Computed values

DFT (PBEsol) gives triclinic Mg2BeHgZn2Te4S2 in #1 (remark: doubtful) a static dielectric constant of 11.3.

DFT-LDA predicts that trigonal AlSiCN in #156 (+1.2% isotropic strain within the (0001) plane) has a static dielectric constant of 10.0.

DFT (PBEsol) predicts that LaLuSe3 in Pnma has a static dielectric constant of 21.1.

DFT (PBEsol) gives cubic NbIrSi (niobium iridium silicide) in #216 (remark: doubtful) a static dielectric constant of 29.6.

r²SCAN+D3(BJ) predicts that tetragonal InGaB2N4 in #121 has a static dielectric constant of 14.1.

r2SCAN meta-GGA gives orthorhombic Na2SiS3 in #36 a static dielectric constant of 6.3.

r2SCAN meta-GGA gives Ga4S4TeSe in Imm2 a static dielectric constant of 8.0.

DFT (PBEsol) gives orthorhombic Ga2SeTe2 in #44 (+3% isotropic strain within the (001) plane) (remark: doubtful) a static dielectric constant of 13.9.

r²SCAN+D3(BJ)-ATM predicts that SiO2 in P21/c has a static dielectric constant of 4.1. When SiO2 (amorphous, fused quartz) is measured, the static permittivity is 3.9 (at 1 MHz).

DFT (PBEsol) predicts that pyrite-type SiN2 (+1.2% isotropic strain within the (001) plane) has a static dielectric constant of 11.5.

r2SCAN meta-GGA predicts that trigonal YAgS2 (yttrium silver sulfide) in #156 has a static dielectric constant of 13.4.

r2SCAN meta-GGA gives hexagonal BaSiTeO6 in #188 a static dielectric constant of 8.8.

DFT (PBEsol) predicts that monoclinic LiAg2In3O6 (lithium silver indium oxide) in #12 (remark: doubtful) has a static dielectric constant of 9.9.

r2SCAN meta-GGA predicts that CdSiN2 in I-42d (at 5 GPa) has a static dielectric constant of 10.5.

r²SCAN+D3(BJ)-ATM gives K2MgSiS4 in I-42m a static dielectric constant of 6.9.

r2SCAN meta-GGA predicts that rhombohedral CdSb2PbO6 in #146 has a static dielectric constant of 10.5.